Simulation summary

At the PBE+U level, K4MgCo3F12 (C2) shows a cell parameter a of 16.40 Å, a length of lattice vector b of 8.201 Å, a cell length c of 4.108 Å and a β (conventional cell) of 90.00 deg. According to MACE-MPA-0 (machine-learned potential), Ti₄C₃N (#221) has a polycrystalline longitudinal elastic wave velocity vl of 10.66 km/s, a polycrystalline transverse sound velocity of 6.475 km/s and a ΘD (elastic) of 988.1 K.